bixbyite In2O3 (Ia-3), interstitial F, charge 0, spin 1/2, about C1 symmetry, nucleus: In with 5 O at 2.11 to 2.21 Å and 1 F at 2.12 Å, 3.16 Å from the atom with the most spin by DD-PBE0 on HSE06 geometries (remark: the isotropic part lacks core polarization) -> isotropic ¹¹⁵In hyperfine coupling a -11.7 MHz, axial ¹¹⁵In hyperfine coupling b (A∥ = a + 2b) -0.25 MHz
monoclinic IGZO (P2/m), (F_i–Sn_Ga) defect complex, Ga and Zn ordered in rows, charge +1, spin 1/2, about Cs symmetry, nucleus: In with 6 O at 2.16 to 2.26 Å, 5.15 Å from the atom with the most spin by PBEsol on HSE06 geometries (remark: the isotropic part lacks core polarization) -> isotropic ¹¹⁵In hyperfine coupling a -10.2 MHz, axial ¹¹⁵In hyperfine coupling b (A∥ = a + 2b) 0.15 MHz